Computed values

Bi1 Sb1 Te3 (space group C2)
functional: WC
formation energy: -0.06 eV/atom

As2 Ba1 Mn1 Nb1 (space group I-4m2)
functional: PBEsol
a-axis lattice constant: 3.977 Å
unit-cell edge length c: 13.74 Å
ρ: 6.648 g/cm^3
average nearest-neighbor distance ⟨dNN⟩: 2.708 Å